DFT results

Task: estimate the rev-vdW-DF2 result for HfWTe$_{4}$ (space group Cm).
Answer: calculated energy gap 0.00 eV

Q: What does rSCAN give for Al$_{3}$In$_{3}$P$_{2}$As$_{4}$ (space group P3m1) ((0001)-plane biaxial strain: +1.5%)?
A: The calculated smallest valence-to-conduction band gap at the same k-point is 0.987 eV.